{"formula": "MoCs₂Br₅I", "sg": "No. 107", "case": "-1.5% (001) biaxial strain", "xc": "PBEsol+DMFT", "largest long-lived d-shell local moment in the paramagnetic state [μB]": 1.900, "instantaneous d-shell moment (maximum over sites) [μB]": 2.350, "quasiparticle mass enhancement": 3.224}